{"formula": "Na5OsO6", "sg": "C2/m, #12", "xc": "r2SCAN", "volume [Å³ per atom]": 11.8}